Task: estimate the PBEsol result for a neutral Bi vacancy in a sheet of BiSbTe3 (20-atom cell, from the pure elements).
Answer: ΔE_f 2.1 eV

Task: estimate the PBEsol result for neutral interstitial selenium in zincblende cadmium(II) selenide (32-atom supercell, Cd-rich conditions).
Answer: ΔE_f 2.7 eV